Calculated properties

transition-state theory on r2SCAN-D4//ωB97M-V predicts that the gas-phase reaction Zr(MeCp)2Me(OMe) + NH3 → Zr(MeCp)2Me(NH2) + MeOH (remark: not checked against measurements; the saddle lies below the separated products; the barrier from the reactants' complex may be much higher) has a log10 of the rate per molecule in s⁻¹ under 100 Pa of the co-reactant (200 °C) of -5.9, a log10 of the rate per molecule in s⁻¹ under 100 Pa of the co-reactant (300 °C) of -4.6 and a log10 of the rate per molecule in s⁻¹ under 100 Pa of the co-reactant (400 °C) of -3.8.

CCSD(T)//ωB97X-D3(BJ) predicts that the gas-phase dissociative electron attachment e⁻ + PHBr2 → PHBr + Br⁻ (remark: not checked against measurements) has a thermochemical threshold energy at 0 K of -0.65 eV.

ωB97M-V//r2SCAN+rVV10 predicts that the reaction O-H* + butanal → O-(butanal·H)* on methylated a-SiO₂ representing SiOCH, with surface densities of 2.8 nm⁻² for Si-CH₃ and 1.4 nm⁻² for OH (surface cell area 1.45 nm²) (remark: r2SCAN+rVV10 missed its lab check on barriers; one patch of a glass that a learned potential made; the slab may have a lower form) has an activation barrier (from the adsorbed state) of 1.83 eV and a transition-state energy (relative to the separated reactants) of 0.96 eV.

optB88-vdW//rev-vdW-DF2 gives the elementary step *NH → *H + *N on the Co/Si-terminated (100) surface of CoSi (remark: the same calculation in rev-vdW-DF2 missed its lab check) an activation barrier from the adsorbed reactant of 1.44 eV.

transition-state theory on optB88-vdW//r2SCAN+rVV10 predicts that the reaction pyridine → C5H4N* + H* (by C-H scission) on a-WO₃ surface (4.1 OH nm⁻²) representing the native oxide of tungsten (1.46 nm² supercell, gas pressure 10 Pa) (remark: r2SCAN+rVV10 missed its lab check on sticking probabilities; a lower path may exist; one patch of a glass that a learned potential made; the product can fall back, so it assumes a further step that takes 1 s; with estimated vibrations) has a log10 of the net rate per site in s⁻¹, ignoring competing reactions (150 °C) of -19.2, a log10 of the net rate per site in s⁻¹, ignoring competing reactions (250 °C) of -17.2, a log10 of the net rate per site in s⁻¹, ignoring competing reactions (350 °C) of -16.4 and a log10 of the net rate per site in s⁻¹, ignoring competing reactions (450 °C) of -15.9.

r2SCAN-D4//PBE0-D3(BJ) gives the gas-phase reaction V(NtBu)(OiPr)3 → V(NtBu)H(OiPr)2 + Me2CO (remark: not checked against measurements) a reaction enthalpy at 298 K of 183.8 kJ/mol.

HSE06 gives B on C's site next to B on C's site in 3C-SiC (space group F-43m) (in its lowest form at each charge) (remark: not checked against measurements) a transition level above valence band (0/-1) of 1.19 eV, a pressure coefficient of the transition level's height above the valence band (0/-1) of 9 meV/GPa and a pressure coefficient of the transition level's depth below the conduction band (0/-1) of -11 meV/GPa.

r2SCAN gives a freestanding 2.41 nm thick membrane with (0001) surface orientation, made of WC (space group P-6m2, hexagonal) (17 atomic layers, symmetric W termination) a density of states at the Fermi level of 0.159 states/(eV atom).

DD-RSH-CAM predicts that Mg_{Al} in alpha-Al₂O₃ (space group R-3c, rhombohedral) (remark: a lower state may be missing; the carriers may be the host's own; a charge may not be stable; the host's gap may be too wide; this method missed its lab check) has a transition level above valence band (+3/+1) of 0.68 eV, a transition level below conduction band (+3/+1) of 9.30 eV, a transition level above valence band (+1/0) of 1.58 eV and a transition level below conduction band (+1/0) of 8.40 eV.

optB88-vdW//rev-vdW-DF2 predicts that the reaction Ir(C2H4)2(Cp)* → Ir(cyclo[CCHCHCHCH])(C2H4)2* + H* on Ir(211) (remark: this method puts whole depositions too far uphill) has a reaction energy (each species adsorbed separately) of -1.86 eV.

ωB97M-V/SMD//B3LYP-D4 with no outer waters predicts that [Co(H₂O)₆]²⁺ + C₆H₅N₃ ⇌ [Co(C₆H₅N₃)(H₂O)₅]²⁺ + H₂O in water (ligand, in any protonation state: benzotriazole) (remark: this method missed its lab check; the method's mean absolute error on like measurements is 8.1 log units) has a log10 of the binding constant at 25 °C of 0.5 and a standard Gibbs energy of reaction at 25 °C of -2.9 kJ/mol.

PBEsol on HSE06 geometries gives N_{O}-Fᵢ in c-In₂O₃ (charge -1, spin 1/2, about C1 symmetry, nucleus: F with 4 In at 2.22 to 2.41 Å and 4 O at 2.44 to 2.53 Å, part of the defect, 4.14 Å from the atom with the most spin) (remark: a lower, rearranged state exists) a net spin on the atom (in its Voronoi cell) of -0.001 electrons.